Simulation summary

## ZrSnF6 (space group P2/c), Al on Zr's site
r2SCAN+rVV10 with HSE06 band edges results
remark: further charges may be stable
number of unpaired electrons (q = +3): 0.00
number of unpaired electrons (q = +1): 0.00
number of unpaired electrons (q = 0): 1
number of unpaired electrons (q = -1): 0.00

## zinc blende MgTe, O on the Te site
r2SCAN+rVV10 with HSE06 band edges results
number of unpaired electrons (q = +1): 1
number of unpaired electrons (q = 0): 0.00
number of unpaired electrons (q = -1): 1

## tetragonal MgBeSi₂P₄ (space group I-4, tetragonal), vacancy on the Be sublattice
r2SCAN with HSE06 band edges results
number of unpaired electrons (q = +2): 0.00
number of unpaired electrons (q = +1): 1
number of unpaired electrons (q = 0): 0.00
number of unpaired electrons (q = -1): 1
number of unpaired electrons (q = -2): 0.00

## monoclinic ordered Mg₀.₈Zn₀.₂O (space group C2/m, monoclinic), Li on the Mg site, crystallographic site 4i, (x, y, z) = (0.2, 0, 0.8)
r2SCAN with HSE06 band edges results
remark: further charges may be stable
number of unpaired electrons (q = 0): 1
number of unpaired electrons (q = -1): 0.00

## orthorhombic Ca₅Ga₆O₁₄ (space group Cmc2₁, orthorhombic), vacancy on the Ga sublattice, at (0.24, 0.1, 0.27) on the 8b Wyckoff position
r2SCAN with HSE06 band edges results
number of unpaired electrons (q = +3): 0.00
number of unpaired electrons (q = +2): 1
number of unpaired electrons (q = +1): 0.00
number of unpaired electrons (q = 0): 1
number of unpaired electrons (q = -1): 0.00
number of unpaired electrons (q = -2): 1

## orthorhombic CaGa₂Se₄ (space group Fddd, orthorhombic), Li on the Ca site, Wyckoff position 16g (0.12, 0.12, 0.37)
r2SCAN with HSE06 band edges results
remark: further charges may be stable
number of unpaired electrons (q = 0): 1
number of unpaired electrons (q = -1): 0.00

## hexagonal Ca₃SbBO₃ (space group P6₃/mmc, hexagonal), Te on the Sb site
r2SCAN with HSE06 band edges results
number of unpaired electrons (q = +1): 0.00
number of unpaired electrons (q = 0): 1

## fluorite CeO₂, vacancy on the Ce sublattice
r2SCAN with HSE06 band edges results
number of unpaired electrons (q = +4): 0.00
number of unpaired electrons (q = +3): 1
number of unpaired electrons (q = +1): 1
number of unpaired electrons (q = 0): 2
number of unpaired electrons (q = -1): 1
number of unpaired electrons (q = -2): 0.00

## brannerite-type CdV2O6 (space group C2/m), interstitial H
r2SCAN with HSE06 band edges results
number of unpaired electrons (q = +1): 0.00
number of unpaired electrons (q = 0): 1

## orthorhombic Y₂ScN₃ (space group Immm, orthorhombic), vacancy on the N sublattice, 4j site at (0.5, 0, 0.16)
r2SCAN with HSE06 band edges results
remark: further charges may be stable; By its imaginary polar vibration the perfect crystal would distort at 0 K, and these numbers are for the undistorted form; Its formation energy is below zero at every Fermi level, so either the crystal takes up this defect in bulk, or a competing phase that would limit it isn't listed
number of unpaired electrons (q = +3): 0.00
number of unpaired electrons (q = +2): 1

## Sc2W3O12 (space group Pbcn), O vacancy, site 8d at 0.24 0.32 0.49
r2SCAN with HSE06 band edges results
number of unpaired electrons (q = +2): 0.00
number of unpaired electrons (q = +1): 1
number of unpaired electrons (q = 0): 0.00

## rhombohedral ScSiSe₃ (space group R-3, rhombohedral), vacancy on the Se sublattice
r2SCAN+rVV10 with HSE06 band edges results
number of unpaired electrons (q = +2): 0.00
number of unpaired electrons (q = +1): 1
number of unpaired electrons (q = 0): 0.00

## cotunnite HfO₂ (space group Pnma, orthorhombic), native O interstitial
r2SCAN with HSE06 band edges results
number of unpaired electrons (q = +2): 0.00
number of unpaired electrons (q = +1): 1
number of unpaired electrons (q = 0): 0.00
number of unpaired electrons (q = -2): 0.00

## hexagonal Ga(IO₃)₃ (space group P6₃, hexagonal), Cl on the O site, 6c site (0.05, 0.22, 0.89)
r2SCAN with HSE06 band edges results
number of unpaired electrons (q = +1): 0.00
number of unpaired electrons (q = 0): 1
number of unpaired electrons (q = -1): 0.00

## orthorhombic Au₂O₃ (space group Fdd2, orthorhombic), Cl on the O site, Wyckoff position 8a (0, 0, 0.06)
r2SCAN with HSE06 band edges results
number of unpaired electrons (q = +1): 0.00
number of unpaired electrons (q = 0): 1

## witherite (BaCO₃), La on the Ba site
r2SCAN with HSE06 band edges results
remark: further charges may be stable
number of unpaired electrons (q = +1): 0.00
number of unpaired electrons (q = 0): 1

## garnet-type Ca₃Zn₃Te₂O₁₂, vacancy on the Zn sublattice
r2SCAN with HSE06 band edges results
number of unpaired electrons (q = +4): 0.00
number of unpaired electrons (q = +2): 0.00
number of unpaired electrons (q = +1): 1
number of unpaired electrons (q = 0): 0.00
number of unpaired electrons (q = -1): 1
number of unpaired electrons (q = -2): 0.00

## rhombohedral MgCdTeSe (space group R3m, rhombohedral), Al on the Mg site
r2SCAN+rVV10 with HSE06 band edges results
remark: further charges may be stable
number of unpaired electrons (q = +1): 0.00
number of unpaired electrons (q = 0): 1

## polar orthorhombic ZrO₂, Si on the Zr site
r2SCAN with HSE06 band edges results
remark: further charges may be stable
number of unpaired electrons (q = +4): 0.00
number of unpaired electrons (q = +3): 1
number of unpaired electrons (q = +2): 0.00
number of unpaired electrons (q = 0): 0.00
number of unpaired electrons (q = -1): 1
number of unpaired electrons (q = -2): 0.00

## tetragonal BiAl₂Se₄ (space group P4/nnc, tetragonal), S on the Se site
r2SCAN+rVV10 with HSE06 band edges results
number of unpaired electrons (q = +1): 1
number of unpaired electrons (q = 0): 0.00

## orthorhombic Ca₄(CN₂)N₂ (space group Pnma, orthorhombic), vacancy on the N sublattice, 4c site (0.5, 0.25, 0.62)
r2SCAN with HSE06 band edges results
remark: further charges may be stable
number of unpaired electrons (q = +2): 1
number of unpaired electrons (q = +1): 0.00

## orthorhombic MgHf₂O₅ (space group Cmcm, orthorhombic), Cl on the O site, 4c site (0, 0.77, 0.25)
r2SCAN with HSE06 band edges results
remark: further charges may be stable
number of unpaired electrons (q = +1): 0.00
number of unpaired electrons (q = 0): 1
number of unpaired electrons (q = -1): 0.00

## diamond-cubic Ge (space group Fd-3m, cubic), Hf substitutional
r2SCAN with HSE06 band edges results
remark: further charges may be stable
number of unpaired electrons (q = 0): 0.00
number of unpaired electrons (q = -1): 1

## tetragonal BiOCl (space group P4/nmm, tetragonal), native Cl interstitial
r2SCAN+rVV10 with HSE06 band edges results
number of unpaired electrons (q = +3): 0.00
number of unpaired electrons (q = +2): 1
number of unpaired electrons (q = +1): 0.00
number of unpaired electrons (q = -1): 0.00

## cubic ordered In₀.₂₅Al₀.₇₅P (space group P-43m, cubic), antisite P on the In sublattice
r2SCAN with HSE06 band edges results
number of unpaired electrons (q = +2): 0.00
number of unpaired electrons (q = +1): 1
number of unpaired electrons (q = 0): 0.00
number of unpaired electrons (q = -1): 1

## K2NiF4-type Ca₂SiO₄, Fe on the Ca site
r2SCAN with HSE06 band edges results
number of unpaired electrons (q = +2): 4
number of unpaired electrons (q = +1): 5
number of unpaired electrons (q = 0): 4
number of unpaired electrons (q = -1): 3
number of unpaired electrons (q = -2): 2

## Zn2TeSe (space group P3m1), Se on Zn's site, site 1b at 1/3 2/3 0.47
r2SCAN+rVV10 with HSE06 band edges results
remark: further charges may be stable
number of unpaired electrons (q = +2): 0.00
number of unpaired electrons (q = +1): 1
number of unpaired electrons (q = 0): 0.00
number of unpaired electrons (q = -2): 0.00

## monoclinic BaBi₂B₄O₁₀ (space group P2₁/c, monoclinic), Pb on the Bi site, crystallographic site 4e, x/a = 0.27, y/b = 0.65, z/c = 0.63
r2SCAN with HSE06 band edges results
number of unpaired electrons (q = +1): 0.00
number of unpaired electrons (q = 0): 1
number of unpaired electrons (q = -1): 0.00

## WSeS (space group P-3m1), S vacancy
r2SCAN+rVV10 with HSE06 band edges results
number of unpaired electrons (q = 0): 0.00
number of unpaired electrons (q = -1): 1

## tetragonal BaS₃ (space group P-42₁m, tetragonal), O on the S site, crystallographic site 4e, x/a = 0.18, y/b = 0.68, z/c = 0.48
r2SCAN+rVV10 with HSE06 band edges results
remark: further charges may be stable
number of unpaired electrons (q = +1): 1
number of unpaired electrons (q = 0): 0.00

## h-BN, Ti interstitial defect
r2SCAN+rVV10 with HSE06 band edges results
number of unpaired electrons (q = +2): 2
number of unpaired electrons (q = +1): 3
number of unpaired electrons (q = 0): 2
number of unpaired electrons (q = -1): 1

## tetragonal ordered Hg₀.₂₅Cd₀.₇₅Te (space group P-4m2, tetragonal), antisite Te on the Cd sublattice, crystallographic site 2f, (x, y, z) = (0.5, 0.5, 0.25)
r2SCAN+rVV10 with HSE06 band edges results
remark: further charges may be stable
number of unpaired electrons (q = +2): 0.00
number of unpaired electrons (q = +1): 1
number of unpaired electrons (q = 0): 0.00
number of unpaired electrons (q = -2): 0.00